When hexagonal V4GaGeC2 [No. 187] is calculated with HSE12, the density of states within about 0.2 eV of the Fermi level is 0.259 states/eV per atom.

When orthorhombic MgAuAg3 [No. 63] is calculated with r2SCAN, the energy of formation is -0.21 eV/atom.

When the (1 1 0) surface plane of Heusler TiFe2Si (film 8.0 angstroms in thickness) is calculated with r2SCAN, the work function is 4.36 eV.

We ran PBEsol on ScMn3Ni6Cu6 [R3] and found that its energy of formation is -0.01 eV/atom.

We ran PET-OMat-S (machine-learned potential) on nitrogen incorporated on the carbon sublattice (N_{C}) (next to 3 Mo and 1 Ta) in trigonal TaMoSiC3 [No. 156] (1 out of 12) and found that its substitution energy is -1.42 eV.

We ran r2SCAN on a neutral Cd-on-Zn antisite in Cd3ZnTe4 [Pm] (32-atom cell) and found that its mean outward shift of the defect site's first shell of neighbours is 0.152 Å and its largest shift of a host atom is 0.160 Å.

We ran HSE06 on the (11-20) surface plane of hexagonal LiCl [No. 194] (film 10.6 angstroms in thickness) and found that its ionization energy is 8.84 eV.

When a neutral yttrium-on-silver antisite defect (Y_{Ag}) in rhombohedral Y3Ag3SnSe8 [No. 166] (vs. pure elements, 30 atoms/cell) is calculated with HSE06 (remark: doubtful: it includes the strain energy of another functional's geometry), the defect formation energy is -4.35 eV.

We ran HSE12s on a (101)-cut slab of Ca2LaAu2 (~8 Å thick, indexed on the ordered crystal's axes, outermost Ca replaced by Mg) and found that its work function is 3.09 eV.

We ran LDA on a 2D sheet of monoclinic HgPtCl6 [No. 12] (3-layer-thick film) and found that its ionization energy is 6.72 eV.

When a neutral calcium vacancy (V_{Ca}) in tetragonal BaCaCuBiO5 [No. 99] (vs. pure elements, 36 atoms/cell) is calculated with HSE06 (remark: doubtful: it includes the strain energy of another functional's geometry), the defect formation energy is 6.69 eV.

When orthorhombic Zr6N2O [No. 58] is calculated with PBEsol, the calculated band gap is 0.00 eV.